compound; space group; case; method; remark; result
zircon (ZrSiO4); -; complex formed by an Al atom occupying a Si lattice site and an O vacancy defect, most favourable atomic arrangement for each defect charge; r2SCAN; "one charge would lose its carrier to a band; not checked against measurements"; "trap level Et − Ev (+1/+2) -0.24 eV; dε(+2/+1)/dP, referenced to the VBM -13 meV/GPa; pressure dependence of the (+2/+1) level depth below EC, d(EC − ET)/dP 41 meV/GPa"
F/4H-SiC(11-20) at 22.4 F per nm², starting from the bare surface; -; removal of one surface atom as CF4(g), 1.07 nm² surface cell; rev-vdW-DF2//r2SCAN+rVV10; "not checked against measurements; a rebuilt layer, which a real surface needn't reach; an upper bound"; removal energy at the easiest site found, with any ligands taken from the surface 8.02 eV
wurtzite AlN; P63mc; C on Al's site, net spin 0 μB at charge +1 and 1 μB at charge 0; r2SCAN; "one vibration describes it poorly; such values missed their lab check"; "dimensionless Huang–Rhys coupling constant S for the defect relaxing in charge state +1 from its charge 0 geometry 17; accepting-mode phonon energy ħΩ for charge state +1, along the +1/0 configuration coordinate 70 meV; accepting-mode phonon energy ħΩ for charge state 0, along the +1/0 configuration coordinate 40 meV; PL FWHM (0 K, hole capture, initial charge 0) 0.46 eV"
polar o-phase (Pca21) ZrO2 (001) film with 6 layers of metal ions and vacuum on both sides; -; c as the polar axis, (1×2) cell, adsorbates: 2 OH⁻ (positive face) and 2 H⁺ (negative face), defects per 53 Å² cell: 2 Al_Zr and 1 V_O, dopant site: outermost cation layer at the negative polar face; r2SCAN+rVV10; "not checked against measurements; includes a lasting rearrangement of the host"; "average bond-vector distortion on doping, cation layer 1 counted from the P⁺ face 0.01 Å; average bond-vector distortion on doping, cation layer 2 counted from the P⁺ face 0.01 Å; average bond-vector distortion on doping, cation layer 3 counted from the P⁺ face 0.03 Å; average bond-vector distortion on doping, cation layer 4 counted from the P⁺ face 0.07 Å; average bond-vector distortion on doping, cation layer 5 counted from the P⁺ face 0.30 Å; average bond-vector distortion on doping, cation layer 6 counted from the P⁺ face 0.73 Å"